Calculated properties

compound	symmetry	system	functional	remark	result	lab value
(100)-oriented W$_{2}$MoSi$_{6}$ surface	C2/m, No. 12	11.8 Å thin film	DFT-PBEsol	-	D(E) averaged from about 0.2 eV below to about 0.2 eV above E$_{F}$ 0.355 states/eV per atom	-
MoP	P-6m2	(11-20) surface, 9.6 Å film	DFT-PBE	-	D(E) averaged from about 0.2 eV below to about 0.2 eV above E$_{F}$ 0.876 states/eV per atom	-
WPt	P4/mmm	(110) surface, 11.6 Å film	DFT-PBEsol	-	D(E) averaged from about 0.2 eV below to about 0.2 eV above E$_{F}$ 0.900 states/eV per atom	-
(100)-oriented Pd$_{3}$Ag surface	I4/mmm, No. 139	7.8 Å thin film	DFT (r2SCAN)	doubtful	D(E) averaged from about 0.2 eV below to about 0.2 eV above E$_{F}$ 1.118 states/eV per atom	-
Ru$_{2}$N	R$\bar{3}$m, No. 166	-	DFT (r2SCAN)	-	D(E) averaged from about 0.2 eV below to about 0.2 eV above E$_{F}$ 1.063 states/eV per atom; Fermi-surface average of v$_{F}$ 4.336 10⁵ m/s	-
Si$_{2}$CGe	P3m1, No. 156	-	DFT-PBEsol	-	D(E) averaged from about 0.2 eV below to about 0.2 eV above E$_{F}$ 0.162 states/eV per atom; Fermi-surface average of v$_{F}$ 4.723 10⁵ m/s	-
dhcp Co	-	-	DFT-PBE	-	D(E) averaged from about 0.2 eV below to about 0.2 eV above E$_{F}$ 0.930 states/eV per atom; Fermi-surface average of v$_{F}$ 3.195 10⁵ m/s; electron spin polarization in an energy window around E$_{F}$ -67.26 %; largest single-site spin moment (m$_{max}$) 1.653 μ_B	Co (phase not stated): ordered moment = 1.71 μB (for Co, spin moment, 3d plus 4s, neutron diffraction)
(10$\bar{1}$0)-oriented GaSe surface	P6$_{3}$/mmc, No. 194	9.8 Å thin film	DFT-PBE	-	D(E) averaged from about 0.2 eV below to about 0.2 eV above E$_{F}$ 0.295 states/eV per atom	-